First-principles data

Crystal  Symmetry  System  Method  Intermediate eigenvalue of the elastic dipole tensor [eV]  max. elastic dipole eigenvalue P_max [eV]
NiAl  Pm-3m  O off-centre on a vacant Ni site, CsCl type structure, 108-site supercell  DFT-r2SCAN  0.3  2.2
Al₂Cu  I4/mcm  titanium dopant on an aluminum site (TiAl), θ phase structure, 96-site supercell  DFT-r2SCAN  1.4  2.4
Mo  Im-3m  F off-centre on a vacant Mo site, 108-site supercell  DFT-r2SCAN  -2.1  -2.1